* Ca2MoO8W [P2/c, No. 13], 2/2 SL: DFT (r2SCAN) average distance from W to its 4 nearest neighbors 1.798 angstrom, average distance from Mo to its 4 nearest neighbors 1.781 angstrom
* AuCuGa4In2La2 [Pmm2, No. 25], 1/1 SL: PET-MAD-S 1.6 (machine-learned potential) incompressibility 81 GPa
* Y3Sc3Zn2N2 [R-3m], 1 + 1 superlattice: r²SCAN-L DOS near E_F (about ±0.4 eV) 0.784 states/eV per atom
* AlSnTi6 [P-3m1, No. 164], 2/2 SL: BEEF-vdW (remark: doubtful: it includes the strain energy of another functional's geometry) formation enthalpy -0.27 eV atom⁻¹